Q: What does DFT (PBEsol) give for the (001) surface of MgF2 (space group Pa-3) (5.0 Å film) (remark: doubtful: it includes the strain energy of another functional's geometry)?
A: The E_surf is 0.76 J m-2.

Q: What does PBE+D4 give for Al2AsInSb2(010) (space group Cm, No. 8) (film thickness 8.7 Å) (remark: doubtful: it includes the strain energy of another functional's geometry)?
A: The E_surf is 0.67 J m-2.

Task: estimate the DFT (PBE) result for CoNiSi4(101) (space group P4/mmm, No. 123) (film thickness 9.2 Å) (remark: doubtful: it includes the strain energy of another functional's geometry).
Answer: E_surf 1.34 J m-2

Q: What does DFT (PBEsol) give for AgCo(11-20) (space group P-6m2, No. 187) (film thickness 9.3 Å)?
A: The E_surf is 1.16 J m-2.

Q: What does DFT (PBE) give for the (110) surface of FeAl (space group Pm-3m) (8.1 Å film)?
A: The E_surf is 1.89 J m-2.

Task: estimate the PW91 result for BaNaP(10-10) (space group P-62m, No. 189) (film thickness 13.6 Å).
Answer: E_surf 0.66 J m-2

Q: What does MACE-MPA-0 (machine-learned potential) give for ordered In0.4Ga0.6As(11-20) (space group R3m, No. 160) (film thickness 4.1 Å)?
A: The E_surf is 0.43 J m-2.

Task: estimate the AM05 result for CoRh(11-20) (space group R-3m, No. 166) (film thickness 5.3 Å) (remark: doubtful: it includes the strain energy of another functional's geometry).
Answer: E_surf 2.82 J m-2

Task: estimate the DFT (PBE) result for the (10-10) surface plane of potassium aluminium molybdate (KAlMo2O8) (space group P-3m1, No. 164) (film thickness 4.9 Å).
Answer: E_surf 1.92 J m-2

Task: estimate the DFT (PBE) result for the (101) surface of ThCr2Si2-type BaCo2As2 (space group I4/mmm) (7.6 Å film).
Answer: E_surf 0.76 J m-2

Q: What does MEAM (force field) give for the (110) surface of L10 FePt (space group P4/mmm) (11.4 Å film)?
A: The E_surf is 2.76 J m-2.

Q: What does WC give for Ba2Sn(010) (space group Pnma, No. 62) (film thickness 8.3 Å) (remark: doubtful: it includes the strain energy of another functional's geometry)?
A: The E_surf is 0.52 J m-2.